DFT results

[PBE-D3] CHA-type SiO2 with 7 CF2 bridges: elastic modulus under isotropic strain = 28.4 GPa, static dielectric constant εs = 3.20, mass density (ρ) = 1.78 g/cc
[the DFT code (rVV10)] Mg ZIF with CN at position 2 and H at 4 and 5: elastic modulus under isotropic strain = 3.82 GPa, static dielectric constant εs = 3.06, LCD = 10.3 Å
[r²SCAN-D4] LAU-type SiO2 with 0 CH2 bridges: elastic modulus under isotropic strain = 38.6 GPa, H2O binding energy = 33.7 kJ/mol
[r²SCAN-D4] InY[Ir(CN)6]2: elastic modulus under isotropic strain = 34.3 GPa, H2O binding energy = 44.6 kJ/mol, mass density (ρ) = 2.38 g/cc
[the DFT code (rVV10)] Zn zeolitic imidazolate framework (position 2: Br, positions 4 and 5: N): elastic modulus under isotropic strain = 10.5 GPa, static dielectric constant εs = 2.32, LCD = 10.3 Å